First-principles data

Formula & Case & Method & Remark & ΔE$_{ads}$ (negative means binding) [eV] \\
\hline
SiMe3(NEt2) adsorbed on amorphous SiO2 with 4.1 F per nm² & coverage 0.69 per nm², intact & r2SCAN+rVV10 & not checked against measurements; one small patch, and a learned potential made the glass; the surface is metastable, as it has a lower form & -0.65 \\
COS adsorbed on OH-terminated amorphous Al$_2$O$_3$ (7.2 OH nm⁻²) & coverage 0.90 per nm², intact & RPBE-D3//r2SCAN+rVV10 & not checked against measurements; one small patch, and a learned potential made the glass; the surface is metastable, as it has a lower form & -0.40 \\
Hf(OiPr)4 adsorbed on Si(100)-(2×1), with one OH and one H on each dimer, and every OH on the same side of the row & coverage 0.42 per nm², intact & r2SCAN+rVV10 & not checked against measurements; counts from the monomer, though the vapour can be largely dimers & -1.44 \\
SO2 adsorbed on fluorinated monoclinic HfO2(-111), with 18.3 F per nm² & coverage 0.76 per nm², intact & rev-vdW-DF2//r2SCAN+rVV10 & not checked against measurements; the surface is metastable, as it has a lower form; a bond of the surface opens & -0.50 \\